Simulation summary

| Formula | Space group | Theory | Shear modulus [GPa] | Young's modulus [GPa] | measured |
|---|---|---|---|---|---|
| Y2O2Se | P63/mmc | r²SCAN+rVV10 | 67 | 169 | - |
| B<sub>2</sub>BaSe<sub>6</sub> | Cmce | r²SCAN+rVV10 | 13 | 35 | - |
| InPS<sub>4</sub> | I-4 | DFT (LDA) | 14 | 37 | - |
| SbTe<sub>3</sub>Y<sub>4</sub> | P-3m1 | DFT-r2SCAN | 35 | 89 | - |
| CsCl-type InLa | - | r²SCAN+rVV10 | 23 | 60 | - |
| Al<sub>3</sub>ClCu<sub>12</sub>MgS<sub>15</sub> | R3m | DFT-r2SCAN | 22 | 61 | - |
| B<sub>2</sub>Be<sub>4</sub>Co<sub>3</sub> | P-62m | DFT-r2SCAN | 138 | 340 | - |
| Nd3ON2 | Immm | DFT-r2SCAN | 97 | 238 | - |
| N<sub>5</sub>TaTi<sub>4</sub> | I4/m | DFT-r2SCAN | 194 | 481 | - |
| B<sub>3</sub>BeTi<sub>2</sub> | P6/mmm | DFT-r2SCAN | 225 | 504 | - |
| Nb6V3O11 | C2 | r²SCAN+U | 106 | 265 | - |
| WCo6Ga | Fm-3m | DFT-r2SCAN | 83 | 219 | - |
| Be<sub>2</sub>Ir | I4/mmm | DFT-r2SCAN | 127 | 317 | - |
| Ge<sub>3</sub>Te<sub>4</sub> | R-3m | r²SCAN+rVV10 | 8 | 24 | - |
| Al<sub>3</sub>NO<sub>6</sub>Sm<sub>2</sub> | P-42<sub>1</sub>m | DFT-r2SCAN | 55 | 146 | - |
| B<sub>12</sub>Ta<sub>3</sub>W<sub>2</sub> | Immm | DFT-r2SCAN | 233 | 557 | - |
| GeMg<sub>2</sub>O<sub>4</sub> | Imma | DFT-r2SCAN | 84 | 214 | GeMg2O4 (spinel, Fd-3m): shear modulus 110 GPa (single crystal, 298 K) |
| AlBaGaN<sub>2</sub>Na<sub>2</sub>O<sub>2</sub> | P2/m | DFT (LDA) | 56 | 142 | - |
| Bi<sub>2</sub>Na<sub>3</sub>Sn | Imma | r²SCAN+rVV10 | 16 | 41 | - |
| Ge<sub>3</sub>Zr | Cmcm | DFT-r2SCAN | 73 | 179 | - |
| Ge<sub>3</sub>Ir<sub>4</sub>LaP<sub>9</sub> | R3 | DFT-r2SCAN | 121 | 293 | - |
| HfMo<sub>6</sub>S<sub>8</sub> | R-3 | DFT-r2SCAN | 52 | 137 | - |
| O<sub>3</sub>ReZn | R32 | DFT-r2SCAN | 53 | 147 | - |
| SrLa5BiS7 | P1 | DFT-r2SCAN | 32 | 81 | - |
| CdCs<sub>2</sub>Se<sub>4</sub>Si | Pca2<sub>1</sub> | r²SCAN+rVV10 | 11 | 29 | - |
| O<sub>4</sub>Si<sub>12</sub>ThY<sub>2</sub> | R-3m | DFT-r2SCAN | 71 | 174 | - |
| ZrRhSn | P-62c | DFT-r2SCAN | 68 | 177 | - |
| Cr<sub>2</sub>NbO<sub>14</sub>SbY<sub>4</sub> | C2/m | r²SCAN+U | 110 | 277 | - |
| Co<sub>4</sub>FeSi<sub>2</sub>Ti | P4/mmm | DFT-r2SCAN | 122 | 310 | - |
| Ni<sub>5</sub>O<sub>11</sub>Rb<sub>6</sub> | P-1 | r²SCAN+U | 9 | 24 | - |
| ScZrN2 | P42/mmc | DFT-r2SCAN | 179 | 430 | - |
| FeSb<sub>2</sub> | Pnnm | DFT-PBEsol | 84 | 205 | - |